Calculated properties

1. monoclinic HfO2(-111) hydroxylated to 2.3 bridged and 2.3 terminal OH groups/nm², C atom (in C10H24N3W; bonded to N and 3 C; C-N 1.50 Å, C-C 1.53 to 1.54 Å) of the adsorbed product of the step O-H* + W(NtBu)2(NMe2)2 → O-W(NtBu)2(NMe2)* + HNMe2, coverage 0.76 per nm²: r2SCAN ΔSCF on r2SCAN+rVV10 geometries (remark: not checked against measurements; the product may have lower forms) core-level C 1s binding-energy shift (relative to C bonded to N and 3 C in gaseous W(NtBu)2(NMe2)2) -0.41 eV, initial-state part of the C 1s shift (relative to C bonded to N and 3 C in gaseous W(NtBu)2(NMe2)2) 0.57 eV, final-state (screening) part of the C 1s shift (relative to C bonded to N and 3 C in gaseous W(NtBu)2(NMe2)2) -0.98 eV